With r2SCAN, we obtain for CuAu2Zn [I4/mmm] a 450 nm reflectance of 44 %, a 550 nm reflectance of 79 %, a 633 nm reflectance of 94 % and a 650 nm reflectance of 95 %.
With r2SCAN, we obtain for HoNiSb2 [P4/nmm] a 450 nm reflectance of 54 %, a 550 nm reflectance of 40 %, a 633 nm reflectance of 49 % and a 650 nm reflectance of 52 %.
Calculations on TlNiS [P21/c] with r²SCAN+rVV10 yield a 450 nm reflectance of 43 %, a 550 nm reflectance of 45 %, a 633 nm reflectance of 44 % and a 650 nm reflectance of 43 %.
With r2SCAN, we obtain for La3RuAl [P-1] a 450 nm reflectance of 55 %, a 550 nm reflectance of 56 %, a 633 nm reflectance of 57 % and a 650 nm reflectance of 58 %.
Calculations on Sc6Ag5Ga [Cmmm] with r2SCAN yield a 450 nm reflectance of 40 %, a 550 nm reflectance of 37 %, a 633 nm reflectance of 43 % and a 650 nm reflectance of 45 %.
Calculations on LiIr5Be6 [Immm] with r2SCAN yield a 450 nm reflectance of 52 %, a 550 nm reflectance of 50 %, a 633 nm reflectance of 51 % and a 650 nm reflectance of 52 %.
Calculations on SnTe3 [Cmcm] with r²SCAN+rVV10 yield a 450 nm reflectance of 61 %, a 550 nm reflectance of 64 %, a 633 nm reflectance of 62 % and a 650 nm reflectance of 62 %.
Calculations on SrPd4P2 [P4_2/mnm] with r2SCAN yield a 450 nm reflectance of 45 %, a 550 nm reflectance of 48 %, a 633 nm reflectance of 55 % and a 650 nm reflectance of 57 %.